| crystal | case | method | remark | result |
|---|---|---|---|---|
| a regular Si-O bond near the interface of SiO2 on Si0.75Ge0.25(001) strained to Si | 0.6 Å into the Si0.75Ge0.25 from interface 1, total charge 0, reaction: Si-O + H2 → Si-H + H-O | r2SCAN + transition-state theory with a kT/h prefactor | one path at one site in one model; the reactants have a lower arrangement; not checked against measurements | log10(k_forward [s⁻¹]), ZPE included, at 125 °C -16.7; log10(k_forward [s⁻¹]), ZPE included, at 400 °C -4.4 |
| threefold-coordinated Ge atom with three Ge neighbors close to the interface of Ge(001) with nitrided GeO2 | 0.9 Å into the Ge from interface 1, total charge 0, reaction: Ge• + H2 → Ge-H + H | HISS + transition-state theory with a kT/h prefactor | one path at one site in one model; the released atom ends up bonded, not free; not checked against measurements | log10(k_forward [s⁻¹]), ZPE included, at 125 °C -0.1; log10(k_forward [s⁻¹]), ZPE included, at 400 °C 5.5 |
| Si dangling bond (backed by two O and one Ge) near the interface of SiO2 on Ge(001) | 1.1 Å into the amorphous SiO2 from interface 2, total charge +1, reaction: Si-H + H in a bond of the channel → bare Si + H2 | r2SCAN + transition-state theory with a kT/h prefactor | one path at one site in one model; the bonds that change differ from those named; more than one step, with one saddle converged; the same calculation in HSE06 missed its lab check | log10(k_forward [s⁻¹]), ZPE included, at 125 °C -8.6; log10(k_forward [s⁻¹]), ZPE included, at 400 °C 0.4; log10(k_reverse [s⁻¹]) at 125 °C, incl. ZPE -15.2; log10(k_reverse [s⁻¹]) at 400 °C, incl. ZPE -3.5 |
| SiO2/Si(110) | Si dangling bond (backed by three Si, a centre of the Pb family) near the interface, 0.9 Å into the Si from interface 1, total charge 0, reaction: Si• + H2 → Si-H + H | LC-ωPBE + transition-state theory with a kT/h prefactor | one path at one site in one model; the released atom ends up bonded, not free; the same calculation in HSE06 missed its lab check | log10(k_forward [s⁻¹]), ZPE included, at 125 °C 3.4; log10(k_forward [s⁻¹]), ZPE included, at 400 °C 7.5; log10(k_reverse [s⁻¹]) at 125 °C, incl. ZPE 4.5; log10(k_reverse [s⁻¹]) at 400 °C, incl. ZPE 8.1 |
| an N dangling bond (backed by three Ga) near the interface of Si3N4 on the polar faces of GaN | 0.8 Å into the GaN from interface 2, the N face, (000-1), of GaN against Si3N4, total charge 0, reaction: N• + H2 → N-H + H | HISS + transition-state theory with a kT/h prefactor | one path at one site in one model; the released atom ends up bonded, not free; the reactants have a lower arrangement; not checked against measurements | log10(k_forward [s⁻¹]), ZPE included, at 125 °C 11.0; log10(k_forward [s⁻¹]), ZPE included, at 400 °C 12.0 |
| unsaturated bond on a Ga atom bonded to three N atoms, close to the interface of Si3N4 on the polar faces of Al0.25Ga0.75N | 0.6 Å into the Al0.25Ga0.75N from interface 1, the metal face, (0001), of Al0.25Ga0.75N against Si3N4, total charge 0, reaction: Ga-H + H′2 → Ga-H′ + HH′ | r2SCAN + transition-state theory with a kT/h prefactor | one path at one site in one model; the bonds that change differ from those named; not checked against measurements | log10(k_forward [s⁻¹]), ZPE included, at 125 °C 0.7; log10(k_forward [s⁻¹]), ZPE included, at 400 °C 5.9; log10(k_reverse [s⁻¹]) at 125 °C, incl. ZPE 0.7; log10(k_reverse [s⁻¹]) at 400 °C, incl. ZPE 5.9 |
| Si• with Ge, O and Si back bonds near the interface of HfO2/SiO2 on Si0.75Ge0.25(001) coherently strained to Si | 0.6 Å into the Si0.75Ge0.25 from interface 1, the upper (001) face of Si0.75Ge0.25 against SiO2, total charge 0, reaction: Si-H → H in one of that atom's back bonds | HSE06 + transition-state theory with a kT/h prefactor | one path at one site in one model; this method missed its lab check | log10(k_forward [s⁻¹]), ZPE included, at 125 °C -14.5; log10(k_forward [s⁻¹]), ZPE included, at 400 °C -3.1 |
| As dangling bond with one As, one Ga and one In back-bond near the Al2O3/As-terminated In0.5Ga0.5As(001) interface | 1.3 Å into the In0.5Ga0.5As from interface 1, the upper As-terminated (001) face of In0.5Ga0.5As against Al2O3, total charge +1, reaction: As-H + H on an anion → bare As + H2 | HISS + transition-state theory with a kT/h prefactor | one path at one site in one model; the reactants have a lower arrangement; a lower spin state wasn't relaxed; not checked against measurements | log10(k_forward [s⁻¹]), ZPE included, at 125 °C 0.9; log10(k_forward [s⁻¹]), ZPE included, at 400 °C 6.0 |